At the PBEsol at r2SCAN's lattice level, Al on Si's site next to interstitial Cu in diamond cubic Si (Fd-3m) (charge 0, C3v symmetry) shows a shortest defect bond length d_Al-Si from a single-k-point calculation in the 64-site supercell of 2.360 Å.